- amorphous In-Ga-Zn oxide (In:Ga:Zn = 5:1:3), O atom (bonded to 3 In and 1 Zn at 1.95 to 2.29 Å), defect-free, quenched sample 4: HSE06 on r2SCAN geometries (remark: such values missed their lab check; a learned potential made the glass) ¹⁷O quadrupole coupling constant (C_Q) 1.41 MHz
- amorphous In2O3, O atom (bonded to 3 In; 3.25 Å from the defect) at an O vacancy (charge +2; the missing O was bonded to 3 In; nearest metals In at 2.1 Å, In at 2.1 Å, In at 2.3 Å, In at 3.5 Å and In at 3.6 Å): HSE06 on r2SCAN geometries (remark: such values missed their lab check; a learned potential made the glass; includes a lasting rearrangement of the glass) ¹⁷O quadrupole coupling constant (C_Q) 5.80 MHz